Calculations on Co4HfGa3 (Im-3m) with MACE-MPA-0 (machine-learned potential) yield a cell volume per atom of 12.9 Å3/atom.
With HSE06 hybrid DFT, we obtain for tetragonal K₂CaCdSb₂ (P-4m2) (ε_[100] = +1.2%, uniaxial) (remark: without LO-TO splitting) a highest Γ-point phonon frequency of 207 cm⁻¹.
Calculations on Ag2TeI6 (R-3) with TM (remark: doubtful: it includes the strain energy of another functional's geometry) yield a formation energy per atom of -0.35 eV per atom.
With r2SCAN meta-GGA, we obtain for tetragonal LaPtIrGe₂ (I-4m2) a density of states within about 0.2 eV of the Fermi energy of 0.703 states/eV per atom, a polarization-averaged intraband plasma energy of 3.360 eV, a basal-plane Drude plasma energy ħω_p of 3.093 eV, an intraband plasma energy for polarisation parallel to the c axis of 3.838 eV, a direction-averaged ρλ of 16.64 10⁻¹⁶ Ω m² and a ρ0λ within the basal plane of 17.01 10⁻¹⁶ Ω m².